Simulation summary

formula	symmetry	case	method	result
HfN	Fm-3m, No. 225	random distribution of Cl on the N sublattice, 5.8 defects per 100 lattice sites, i.e. 12% of the N sublattice	DFT-PBEsol	minimum Cl–Cl nearest-neighbor distance 2.82 Å; shortest Cl–N distance 2.93 Å; shortest Cl–Hf distance 2.36 Å; minimum N–N nearest-neighbor distance 3.02 Å; shortest N–Hf distance 2.06 Å; minimum Hf–Hf nearest-neighbor distance 2.74 Å
WC	P-6m2, No. 187	random distribution of Cl on the C sublattice, 5.9 defects per 100 lattice sites, i.e. 12% of the C sublattice	DFT-PBEsol	minimum Cl–Cl nearest-neighbor distance 2.83 Å; shortest Cl–C distance 2.78 Å; shortest Cl–W distance 2.24 Å; minimum C–C nearest-neighbor distance 2.81 Å; shortest C–W distance 2.07 Å; minimum W–W nearest-neighbor distance 2.67 Å
TiC	Fm-3m	randomly placed Cl atoms on C sites, 12.0 per 100 lattice sites, or 24% of the C sites	DFT-PBEsol	minimum Cl–Cl nearest-neighbor distance 2.79 Å; shortest Cl–C distance 2.97 Å; shortest Cl–Ti distance 2.25 Å; minimum C–C nearest-neighbor distance 3.00 Å; shortest C–Ti distance 1.95 Å; minimum Ti–Ti nearest-neighbor distance 2.60 Å
TiN	Fm-3m, No. 225	random distribution of Cl on the N sublattice, 2.9 defects per 100 lattice sites, i.e. 6% of the N sublattice	DFT-PBEsol	minimum Cl–Cl nearest-neighbor distance 2.76 Å; shortest Cl–N distance 2.85 Å; shortest Cl–Ti distance 2.25 Å; minimum N–N nearest-neighbor distance 2.85 Å; shortest N–Ti distance 1.90 Å; minimum Ti–Ti nearest-neighbor distance 2.64 Å